Compound, Symmetry, Functional, Electron effective mass m* [m0]
GaInAg2GeO6, No. 5, revTPSS, 0.38
AlAuS2, No. 72, vdW-DF2, 0.73